DFT results

Calculations on rhombohedral CaMnF6 [R-3m] (keeping the SrMnF6 lattice) with HSE (remark: without LO-TO splitting) yield a top optical phonon of 620 cm⁻¹.
Calculations on hexagonal MgZn6In [P-6m2] with PET-OMAD-S (machine-learned potential) (remark: doubtful: the cell is unstable against strain in DFT) yield an elastic constant C11 of 11.92 GPa, an elastic constant C12 of 107.6 GPa, an elastic constant C13 of 61.11 GPa, an elastic constant C33 of 106.5 GPa and an elastic constant C44 of 1.81 GPa.